| Crystal | Symmetry | Case | Theory | Remark | Result |
|---|---|---|---|---|---|
| Al2PAs | P3m1 | - | RPBE | - | hole eff. mass (directional harmonic avg.) 0.348 mₑ |
| Al2GaN3 | P3m1 | - | DFT-PBE | - | electron band mass 0.27 mₑ |
| SnHfSi2O8 | Pm | lattice fixed to that of SnGeSi2O8 | DFT-PBEsol | - | mean distance to the closest neighbouring atom 1.826 Å; mean distance d_avg of the 6 nearest atoms from the Hf site 2.000 Å |
| MnLaKO4 | P4/nmm | - | DFT-r2SCAN | - | maximum local spin moment 2.750 Bohr magnetons |
| Al5V2 | P4/mbm | +1% uniaxial strain parallel to [100] | MACE-MPA-0 (machine-learned potential) | - | average volume per atom 15.8 A^3/atom |
| ZnSiO3 | Ibam | +1.2% uniaxial strain parallel to [001] | DFT-PBE | - | longest Si bond length in the first coordination shell 1.647 Å; ⟨ε_⊥⟩ -0.591 % |
| SnRe3S6Se2 | Pm | - | DFT (LDA) | doubtful: it includes the strain energy of another functional's geometry | E_form -0.35 eV/atom |
| LiLaCdP2 | Pmmm | - | PET-OMat-S (machine-learned potential) | - | lowest zone-centre optic mode frequency (negative when imaginary) 49.55 cm^-1 |